When TiNbRh₂ (P4/mmm) is calculated with r²SCAN, the wavelength (dip in reflectance) is 440 nm and the reflectance (dip in reflectance) is 52 %.
When ZnMnBr₄ (R3̄m) is calculated with r²SCAN+U+rVV10, the electron density of states mass is 3.2 m_e, the effective density of conduction states at 300 K is 1.4e+20 per cm³, the distance to the next conduction band of its spin is 0.00 eV, the hole mass is 2.4 m_e, the hole density of states mass is 4.0 m_e and the effective density of valence states at 300 K is 2e+20 per cm³.
When ScMnNiP₂ (I4̄m2) is calculated with r²SCAN, the mean Bader basin volume (Sc) is 10.8 Å³, the mean Bader basin volume (Mn) is 10.8 Å³, the mean Bader basin volume (Ni) is 11.8 Å³ and the mean Bader basin volume (P) is 17.2 Å³.
We ran r²SCAN on Ca₂Cu₃Si₅ (Ibam) and found that its volume is 16.2 Å³/atom.